Calculated properties

Q: What does rev-vdW-DF2//r2SCAN+rVV10 give for the reaction OH* + toluidine → C7H8N* + H2O (toluidine = p-toluidine) on a-SiO2 with an OH site density of 4.1 sites/nm² (1.45 nm² periodic slab model) (remark: r2SCAN+rVV10 missed its lab check on barriers; one patch of a glass that a learned potential made; the slab has a lower form)?
A: The surface reaction barrier starting from the adsorbed state is 1.67 eV and the transition-state energy referenced to the reactants at infinite separation is 0.57 eV.